Q: What does RPBE//rev-vdW-DF2 give for SiSiSi adsorbed on Ru(0001) (remark: the same calculation in rev-vdW-DF2 missed its lab check; an adsorbate's atoms are at most weakly bonded to each other; some starts fell apart, so it may be short-lived)?
A: The reaction energy of formation from gaseous SiH4 and gaseous H2 is -2.47 eV.